Simulation summary

CSnV2 MAX phase by r2SCAN => minimum optical phonon frequency ω_min at the Γ point (imaginary modes negative) 74.68 cm⁻¹
ScInS2 (P63/mmc) by MACE-MPA-0 (machine-learned potential) => average volume per atom 23 Å^3/atom